Simulation summary

With PET-OMAD-S (machine-learned potential), we obtain for B1 Ga1 P2 in P-4m2, No. 115 (+0.5% uniaxial strain along [001]) a mean atomic volume of 15.4 Å³/atom. Calculations on N1 O1 Sc2 in R-3m, No. 166 with MS2 yield a N(E) within ~0.2 eV of E_F of 0.268 states/eV per atom and an avg. Fermi velocity v_F of 6.850 10⁵ m/s. Calculations on Mg1 Y1 Zn2 in Fm-3m, No. 225 with r2SCAN yield a volumetric mass density of 5.181 g cm⁻³, a mean NN distance of 2.939 Å, a lattice parameter a of 6.788 Å and an average of the 8 shortest interatomic distances from the Zn site of 2.939 Å. With PBEsol, we obtain for Cu1 Mg1 Y2 in P4/mmm, No. 123 (remark: doubtful) a ρ(300 K) of 44.5 micro-ohm cm. Calculations on Na2PbHgCl6 in R3 with PBEsol (remark: without LO-TO splitting) yield a highest optical phonon frequency at Γ of 239 cm-1. With PBEsol, we obtain for Ag3 Nb4 in P6/mmm, No. 191 an enthalpy of formation of 0.28 eV atom⁻¹. With r2SCAN+rVV10, we obtain for Ba2 O4 Sn1 in Pbam, No. 55 (on the lattice of Ba2PtO4) a theoretical lowest direct bandgap of 3.184 eV. With PBEsol, we obtain for Mg2 O4 Pt1 in Pbam, No. 55 a lowest q = 0 optical phonon frequency ν_opt (minus sign if imaginary) of 87.56 cm-1, an average high-frequency dielectric constant of 5.090 and a long-wavelength refractive index n_∞ averaged over polarisation directions of 2.256. With MS2, we obtain for Ir1 Ti1 in P4/mmm, No. 123 a N(E) within ~0.2 eV of E_F of 0.847 states/eV per atom and an avg. Fermi velocity v_F of 4.575 10⁵ m/s. With LDA, we obtain for Ag2 Mo2 Rh1 Ru3 in Amm2, No. 38 (remark: doubtful: it includes the strain energy of another functional's geometry) an enthalpy of formation of 0.24 eV atom⁻¹. With SevenNet-l3i5+D3(BJ) (machine-learned potential), we obtain for ordered Sr0.5Ca0.5BiO3 in R3, No. 146 a shear modulus (VRH average) of 39.93 GPa, a Young's modulus (Voigt–Reuss–Hill average) of 103.7 GPa, a C11 of 160.7 GPa, a C12 of 83.41 GPa, a C13 of 55.23 GPa and a C33 of 100.3 GPa. When S2 Zr1 (phase not stated) at ambient pressure is measured, the band gap is 1.7 eV (bulk). With HSEsol, we obtain for S2 Zr1 in R-3m, No. 166 (at 1 GPa) a theoretical bandgap of 1.30 eV.